Calculated properties

Co2CuSn4(10-11) surface (R-3m), film 7.0 angstroms in thickness
functional: HSE
DOS near EF (about ±0.2 eV): 0.496 states/eV per atom

L10 CoNi(110) surface (P4/mmm), film 5.1 angstroms in thickness
functional: GGA-PBEsol
DOS near EF (about ±0.2 eV): 1.548 states/eV per atom
spin polarization around the Fermi energy: -79.34 %
maximum atom-resolved spin moment: 1.966 Bohr magnetons

SrPtSb (P-6m2), (11-20) surface, 11.3 Å film
functional: rev-vdW-DF2
DOS near EF (about ±0.2 eV): 0.479 states/eV per atom

VRh8 (I4/mmm)
functional: r²SCAN
DOS near EF (about ±0.2 eV): 1.029 states/eV per atom